Simulation summary

compound & space group & method & remark & result \\
\hline
C$_{10}$H$_{8}$P$_{3}$O$_{6}$V & No. 5 & rVV10 & doubtful & harmonic mean of the directional hole effective masses 5.775 m0 \\
TiReSe$_{4}$ & No. 65 & LDA & - & atomic volume 21.0 Å³/atom \\
Fe$_{2}$Ti$_{2}$Zr$_{2}$As$_{3}$ & No. 38 & HLE17 & - & density of states N(E) averaged over approximately E$_{F}$ ± 0.4 eV 0.964 states/eV per atom \\
AuCuGaAl & F-43m & LDA & - & density of states N(E) averaged over approximately E$_{F}$ ± 0.2 eV 0.426 states/eV per atom; mean carrier speed at the Fermi energy 8.598 10⁵ m/s \\